* gas-phase ion-pair formation e⁻ + Mn(allyl)2 → Mn(allyl)⁺ + allyl⁻ + e⁻: PBE0-D3(BJ)//ωB97X-D3(BJ) (remark: not checked against measurements; a ground state's spin is unsure) thermochemical threshold Eth(0 K) 8.36 eV
* gas-phase dissociative ionization e⁻ + GaH2Ph → GaH2 + Ph⁺ + 2 e⁻: B2GP-PLYP-D3(BJ)//ωB97X-D3(BJ) (remark: not checked against measurements) thermochemical threshold Eth(0 K) 11.97 eV
* gas-phase ion-pair formation e⁻ + MoO2Cl2(NHMe2) → MoO2Cl(NHMe2)⁺ + Cl⁻ + e⁻: B2GP-PLYP-D3(BJ)//ωB97X-D3(BJ) (remark: not checked against measurements) thermochemical threshold Eth(0 K) 6.97 eV
* e + C2F3Cl → CF2 + CFCl+ + 2e (dissociative ionization, gas phase), parent molecule: chlorotrifluoroethylene: r²SCAN-D4//ωB97X-D3(BJ) thermochemical threshold Eth(0 K) 13.56 eV
* gas-phase dissociative electron attachment e⁻ + RuCpMe(CO) → RuCp(CO) + CH3⁻: r²SCAN-D4//ωB97X-D3(BJ) (remark: not checked against measurements) thermochemical threshold Eth(0 K) 2.52 eV
* the gas-phase dissociative electron attachment e⁻ + BH2(OiPr) → BH2⁻ + OiPr: CCSD(T)//ωB97X-D3(BJ) (remark: not checked against measurements; a ground state's spin is unsure) thermochemical threshold Eth(0 K) 5.85 eV
* gas-phase ion-pair formation e⁻ + SiH3(dmp) → SiH3⁻ + dmp⁺ (rearranged) + e⁻, dmp: 3-dimethylaminopropyl: r²SCAN-D4//ωB97X-D3(BJ) (remark: not checked against measurements) thermochemical threshold Eth(0 K) 7.17 eV
* gas-phase electron-impact dissociative ionization e + BaF2 → BaF⁺ + F + 2e: CCSD(T)//ωB97X-D3(BJ) (remark: not checked against measurements) thermochemical threshold Eth(0 K) 10.78 eV
* gas-phase negative ion formation via e⁻ + BFI → BI + F⁻: CCSD(T)//ωB97X-D3(BJ) (remark: not checked against measurements) thermochemical threshold Eth(0 K) 2.16 eV
* gas-phase negative ion formation via e⁻ + POCl2 → POCl + Cl⁻: ωB97M-V//ωB97X-D3(BJ) (remark: not checked against measurements) thermochemical threshold Eth(0 K) -2.02 eV
* gas-phase ion-pair formation e⁻ + SiH2Ph → SiH2⁻ + Ph⁺ + e⁻: r²SCAN-D4//ωB97X-D3(BJ) (remark: not checked against measurements) thermochemical threshold Eth(0 K) 10.27 eV
* dissociative ionization of gaseous SrF by electron impact to form Sr⁺ + F + 2 e⁻: PBE0-D3(BJ)//ωB97X-D3(BJ) (remark: not checked against measurements) thermochemical threshold Eth(0 K) 11.15 eV
* gas-phase dipolar dissociation e⁻ + LaCl3(PH3) → LaCl3⁻ + PH3⁺ + e⁻: B2GP-PLYP-D3(BJ)//ωB97X-D3(BJ) (remark: not checked against measurements) thermochemical threshold Eth(0 K) 9.02 eV
* gas-phase dipolar dissociation e⁻ + TaF5(AsH3) → TaF5⁻ + AsH3⁺ + e⁻: PBE0-D3(BJ)//ωB97X-D3(BJ) (remark: not checked against measurements) thermochemical threshold Eth(0 K) 9.03 eV
* e + Co(CO)(NO)(OH2) → CO + Co(NO)(OH2)+ + 2e (dissociative ionization, gas phase): PBE0-D3(BJ)//ωB97X-D3(BJ) (remark: not checked against measurements; a ground state's spin is unsure) thermochemical threshold Eth(0 K) 7.81 eV
* gas-phase dissociative ionization e⁻ + SnH3(OMe) → SnH2(OMe) + H⁺ + 2 e⁻: r²SCAN-D4//ωB97X-D3(BJ) (remark: not checked against measurements) thermochemical threshold Eth(0 K) 16.59 eV
* the gas-phase dissociative ionization e⁻ + GeH2(CF3) → GeH(CF3) + H⁺ + 2 e⁻: CCSD(T)//ωB97X-D3(BJ) (remark: not checked against measurements) thermochemical threshold Eth(0 K) 15.91 eV
* the gas-phase dissociative ionization e⁻ + MoO2Me → Mo(O)Me + O⁺ + 2 e⁻: PBE0-D3(BJ)//ωB97X-D3(BJ) (remark: not checked against measurements) thermochemical threshold Eth(0 K) 20.15 eV
* gas-phase electron-impact dissociative ionization SbOF + e⁻ → O⁺ + SbF + 2e⁻: PBE0-D3(BJ)//ωB97X-D3(BJ) (remark: not checked against measurements) thermochemical threshold Eth(0 K) 18.33 eV
* the gas-phase dissociative electron attachment e⁻ + MnCp(NH2) → MnCp + NH2⁻: ωB97M-V//ωB97X-D3(BJ) (remark: not checked against measurements) thermochemical threshold Eth(0 K) 2.72 eV
* dissociative attachment process e + RuS2 → S + RuS⁻ in the gas phase: r²SCAN-D4//ωB97X-D3(BJ) (remark: not checked against measurements; a ground state's spin is unsure) thermochemical threshold Eth(0 K) 2.40 eV
* gas-phase dissociative electron attachment e⁻ + WCl5(NHMe) → WCl5⁻ + NHMe: r²SCAN-D4//ωB97X-D3(BJ) (remark: not checked against measurements) thermochemical threshold Eth(0 K) -0.81 eV
* dissociative attachment process e + SiF4 → F + SiF3⁻ in the gas phase: r²SCAN-D4//ωB97X-D3(BJ) (remark: not checked against measurements) thermochemical threshold Eth(0 K) 4.68 eV
* gas-phase dissociative ionization e⁻ + AlMeF2 → AlF2⁺ + CH3 + 2 e⁻: r²SCAN-D4//ωB97X-D3(BJ) (remark: not checked against measurements) thermochemical threshold Eth(0 K) 12.15 eV